Simulation summary

LDA gives NaIn2LaP2 in P-3m1 (on the lattice of NaLi2LaP2) a D(E) averaged from about 0.2 eV below to about 0.2 eV above E_F of 0.397 states/eV per atom.
SCAN predicts that Hf5Sb4 in I4/m has a D(E) averaged from about 0.2 eV below to about 0.2 eV above E_F of 0.816 states/eV per atom.
LDA predicts that MoAu3 in R-3m (remark: doubtful) has a D(E) averaged from about 0.2 eV below to about 0.2 eV above E_F of 0.694 states/eV per atom.
LAK predicts that Cu7Cd in Fm-3m (at 20 GPa) has a D(E) averaged from about 0.2 eV below to about 0.2 eV above E_F of 0.277 states/eV per atom.